Simulation summary

When a free-standing La2O3 (10-10) thin film of 8 cation layers (hexagonal, P-3m1) (indexing cell: 3.9 × 3.9 × 6.1 Å, adsorbates: none) is calculated with r²SCAN+rVV10 (remark: this method missed its lab check), the change from the bulk in the spacing between cation layers 7 and 8 (counted from the face with the higher vacuum level) is -1.6 %.